Calculations on C14H13N2O6V (P-1) with r²SCAN+rVV10 yield a n(C 2p) per atom summed over filled states of 2.6, a centroid of the occupied C 2p PDOS (E_VBM = 0) of -5.46 eV, a n(O 2p) per atom summed over filled states of 4.4 and a centroid of the occupied O 2p PDOS (E_VBM = 0) of -4.71 eV.
Calculations on BaSr2Pd (Cmcm) with r²SCAN+rVV10 yield a n(Ba 5p) per atom summed over filled states of 6.0, an occupied Ba 5p band center relative to the Fermi level of -14.28 eV, a n(Pd 4d) per atom summed over filled states of 9.7 and an occupied Pd 4d band center relative to the Fermi level of -2.83 eV.
Calculations on LaAl3O6 (C2/c) with r2SCAN yield a n(La 5d) per atom summed over filled states of 1.1, a centroid of the occupied La 5d PDOS (E_VBM = 0) of -2.34 eV, a n(La 4f) per atom summed over filled states of 0.2, a centroid of the occupied La 4f PDOS (E_VBM = 0) of -1.61 eV, a n(Al 3p) per atom summed over filled states of 0.7 and a centroid of the occupied Al 3p PDOS (E_VBM = 0) of -3.03 eV.
With r²SCAN+rVV10, we obtain for orthorhombic MgZrSb2 (Imm2, No. 44) a n(Zr 4d) per atom summed over filled states of 2.9, an occupied Zr 4d band center relative to the Fermi level of -2.37 eV, a n(Sb 5s) per atom summed over filled states of 1.7, an occupied Sb 5s band center relative to the Fermi level of -9.35 eV, a n(Sb 5p) per atom summed over filled states of 4.1 and an occupied Sb 5p band center relative to the Fermi level of -2.53 eV.
Calculations on BaZnGa6 (P4/mmm) with r2SCAN yield a n(Ga 4p) per atom summed over filled states of 2.3 and an occupied Ga 4p band center relative to the Fermi level of -3.43 eV.
Calculations on BaPd2Ge2 (P4/nmm) with r2SCAN yield a n(Ba 5p) per atom summed over filled states of 6.0, an occupied Ba 5p band center relative to the Fermi level of -13.22 eV, a n(Pd 4d) per atom summed over filled states of 9.3, an occupied Pd 4d band center relative to the Fermi level of -3.32 eV, a n(Ge 4s) per atom summed over filled states of 1.6 and an occupied Ge 4s band center relative to the Fermi level of -8.40 eV.
Calculations on orthorhombic CdNiSnO4 (Imma, No. 74) with r²SCAN+U yield a n(Sn 5p) per atom summed over filled states of 0.9, a centroid of the occupied Sn 5p PDOS (E_VBM = 0) of -4.54 eV, a n(O 2p) per atom summed over filled states of 5.2 and a centroid of the occupied O 2p PDOS (E_VBM = 0) of -3.13 eV.
With r²SCAN+rVV10, we obtain for orthorhombic La5Ge2P2 (Cmce, No. 64) a n(La 5d) per atom summed over filled states of 2.1, a n(La 4f) per atom summed over filled states of 0.2, an occupied La 4f band center relative to the Fermi level of -1.76 eV, a n(Ge 4s) per atom summed over filled states of 1.3, an occupied Ge 4s band center relative to the Fermi level of -8.02 eV and a n(Ge 4p) per atom summed over filled states of 2.8.
With r2SCAN, we obtain for hexagonal Ta2Zn3Al (P63/mmc, No. 194) a n(Ta 5d) per atom summed over filled states of 4.4, an occupied Ta 5d band center relative to the Fermi level of -1.72 eV, a n(Zn 3d) per atom summed over filled states of 9.9, an occupied Zn 3d band center relative to the Fermi level of -7.64 eV, a n(Al 3p) per atom summed over filled states of 3.1 and an occupied Al 3p band center relative to the Fermi level of -3.72 eV.
With r2SCAN, we obtain for monoclinic YSc3Se6 (P21/m, No. 11) a n(Y 4d) per atom summed over filled states of 1.8, a n(Sc 3d) per atom summed over filled states of 1.6, a n(Se 4p) per atom summed over filled states of 4.7 and a centroid of the occupied Se 4p PDOS (E_VBM = 0) of -2.62 eV.
Calculations on orthorhombic GdY2Pd3In3 (Amm2, No. 38) with r2SCAN yield a n(Gd 5d) per atom summed over filled states of 2.1, an occupied Gd 5d band center relative to the Fermi level of -2.31 eV, a n(Gd 4f) per atom summed over filled states of 7.1, an occupied Gd 4f band center relative to the Fermi level of -5.45 eV, a n(Y 4d) per atom summed over filled states of 2.0 and an occupied Y 4d band center relative to the Fermi level of -2.23 eV.
Calculations on triclinic C10H11NO4 (P-1, No. 2) with r²SCAN+rVV10 yield a n(C 2p) per atom summed over filled states of 2.6, a centroid of the occupied C 2p PDOS (E_VBM = 0) of -4.86 eV, a n(H 1s) per atom summed over filled states of 0.7, a centroid of the occupied H 1s PDOS (E_VBM = 0) of -5.21 eV, a n(O 2p) per atom summed over filled states of 4.6 and a centroid of the occupied O 2p PDOS (E_VBM = 0) of -3.59 eV.
With r²SCAN+rVV10, we obtain for monoclinic C11H16NO5P (P21, No. 4) a n(C 2p) per atom summed over filled states of 2.8, a centroid of the occupied C 2p PDOS (E_VBM = 0) of -4.57 eV, a n(H 1s) per atom summed over filled states of 0.6, a centroid of the occupied H 1s PDOS (E_VBM = 0) of -5.81 eV, a n(P 3p) per atom summed over filled states of 1.3 and a centroid of the occupied P 3p PDOS (E_VBM = 0) of -5.71 eV.
With r2SCAN, we obtain for trigonal LiSr2TcH6 (P-3m1, No. 164) a n(Tc 4d) per atom summed over filled states of 6.8, a centroid of the occupied Tc 4d PDOS (E_VBM = 0) of -0.91 eV, a n(H 1s) per atom summed over filled states of 1.4 and a centroid of the occupied H 1s PDOS (E_VBM = 0) of -3.88 eV.
Calculations on trigonal ordered LiBa0.5Sr0.5As0.5P0.5 (P3m1, No. 156) with r2SCAN yield a n(P 3p) per atom summed over filled states of 4.9 and a centroid of the occupied P 3p PDOS (E_VBM = 0) of -1.28 eV.
Calculations on triclinic ordered AgTe0.5S0.5 (P1, No. 1) with r²SCAN+rVV10 yield a n(S 3p) per atom summed over filled states of 4.7 and a centroid of the occupied S 3p PDOS (E_VBM = 0) of -3.62 eV.
Calculations on orthorhombic MgAl4 (Immm, No. 71) with r2SCAN yield a n(Al 3p) per atom summed over filled states of 2.3 and an occupied Al 3p band center relative to the Fermi level of -4.04 eV.
Calculations on Zr3Ni2CuAl3 (P-62m) with r2SCAN yield a n(Al 3p) per atom summed over filled states of 2.5 and an occupied Al 3p band center relative to the Fermi level of -3.10 eV.
Calculations on triclinic Ag4B9Se9 (P-1, No. 2) with r2SCAN yield a n(Ag 4d) per atom summed over filled states of 9.9, a centroid of the occupied Ag 4d PDOS (E_VBM = 0) of -3.62 eV, a n(B 2p) per atom summed over filled states of 2.4, a n(Se 4p) per atom summed over filled states of 4.3 and a centroid of the occupied Se 4p PDOS (E_VBM = 0) of -3.19 eV.
With r2SCAN, we obtain for Mg3Rh2Pd (Cmmm) a n(Rh 4d) per atom summed over filled states of 8.9, an occupied Rh 4d band center relative to the Fermi level of -1.71 eV, a n(Pd 4d) per atom summed over filled states of 9.6 and an occupied Pd 4d band center relative to the Fermi level of -2.94 eV.
With r2SCAN, we obtain for rhombohedral La12RhIr6 (R-3, No. 148) a n(La 5d) per atom summed over filled states of 2.1, an occupied La 5d band center relative to the Fermi level of -2.23 eV, a n(La 4f) per atom summed over filled states of 0.2, an occupied La 4f band center relative to the Fermi level of -2.38 eV, a n(Rh 4d) per atom summed over filled states of 8.3 and an occupied Rh 4d band center relative to the Fermi level of -3.05 eV.
Calculations on monoclinic La3Rh4Ga4 (C2/m, No. 12) with r2SCAN yield a n(Ga 4s) per atom summed over filled states of 1.2, an occupied Ga 4s band center relative to the Fermi level of -6.65 eV, a n(Ga 4p) per atom summed over filled states of 1.9 and an occupied Ga 4p band center relative to the Fermi level of -2.67 eV.
Calculations on rhombohedral RbAg2YCl6 (R3, No. 146) with r²SCAN+rVV10 yield a n(Rb 4p) per atom summed over filled states of 6.0, a centroid of the occupied Rb 4p PDOS (E_VBM = 0) of -9.84 eV, a n(Ag 4d) per atom summed over filled states of 9.9, a centroid of the occupied Ag 4d PDOS (E_VBM = 0) of -1.95 eV, a n(Y 4d) per atom summed over filled states of 1.6 and a n(Cl 3p) per atom summed over filled states of 5.6.
Calculations on V(SH)S (P21/m) with r²SCAN+rVV10 yield a n(V 3d) per atom summed over filled states of 3.7, a centroid of the occupied V 3d PDOS (E_VBM = 0) of -2.04 eV, a n(H 1s) per atom summed over filled states of 0.5, a centroid of the occupied H 1s PDOS (E_VBM = 0) of -6.31 eV, a n(S 3p) per atom summed over filled states of 4.6 and a centroid of the occupied S 3p PDOS (E_VBM = 0) of -3.60 eV.
With r2SCAN, we obtain for Ba3Pt4As4 (Immm) a n(Ba 5p) per atom summed over filled states of 6.0, an occupied Ba 5p band center relative to the Fermi level of -13.26 eV, a n(Pt 5d) per atom summed over filled states of 9.1, an occupied Pt 5d band center relative to the Fermi level of -3.17 eV, a n(As 4s) per atom summed over filled states of 1.8 and an occupied As 4s band center relative to the Fermi level of -11.09 eV.
Calculations on tetragonal Na4PoSe (P4/mmm, No. 123) with r²SCAN+rVV10 yield a n(Po 6p) per atom summed over filled states of 5.3, a centroid of the occupied Po 6p PDOS (E_VBM = 0) of -0.77 eV, a n(Se 4p) per atom summed over filled states of 5.3 and a centroid of the occupied Se 4p PDOS (E_VBM = 0) of -1.19 eV.
With r2SCAN, we obtain for orthorhombic HfPt2Ga2 (Pmmn, No. 59) a n(Ga 4p) per atom summed over filled states of 2.2 and an occupied Ga 4p band center relative to the Fermi level of -3.68 eV.
With r2SCAN, we obtain for orthorhombic Zr2Zn3In (Fmmm, No. 69) a n(Zr 4d) per atom summed over filled states of 3.5, an occupied Zr 4d band center relative to the Fermi level of -1.71 eV, a n(Zn 3d) per atom summed over filled states of 9.9, an occupied Zn 3d band center relative to the Fermi level of -7.30 eV, a n(In 5s) per atom summed over filled states of 1.3 and an occupied In 5s band center relative to the Fermi level of -6.37 eV.
Calculations on orthorhombic EuCuGa2 (Cmcm, No. 63) with r2SCAN yield a n(Ga 4s) per atom summed over filled states of 1.1, an occupied Ga 4s band center relative to the Fermi level of -6.30 eV, a n(Ga 4p) per atom summed over filled states of 2.2 and an occupied Ga 4p band center relative to the Fermi level of -2.77 eV.
Calculations on tetragonal Sc3PtGa2 (P4/mmm, No. 123) with r2SCAN yield a n(Ga 4p) per atom summed over filled states of 2.4 and an occupied Ga 4p band center relative to the Fermi level of -2.75 eV.
Calculations on monoclinic Sc2Ni5B4 (C2, No. 5) with r2SCAN yield a n(Sc 3d) per atom summed over filled states of 1.8, an occupied Sc 3d band center relative to the Fermi level of -2.68 eV, a n(Ni 3d) per atom summed over filled states of 8.7, an occupied Ni 3d band center relative to the Fermi level of -2.73 eV, a n(B 2p) per atom summed over filled states of 2.8 and an occupied B 2p band center relative to the Fermi level of -4.37 eV.
With r2SCAN, we obtain for monoclinic Ag2ZnGa8 (C2/m, No. 12) a n(Ag 4d) per atom summed over filled states of 9.7, an occupied Ag 4d band center relative to the Fermi level of -5.47 eV, a n(Zn 3d) per atom summed over filled states of 9.9, an occupied Zn 3d band center relative to the Fermi level of -7.93 eV, a n(Ga 4s) per atom summed over filled states of 1.2 and an occupied Ga 4s band center relative to the Fermi level of -5.94 eV.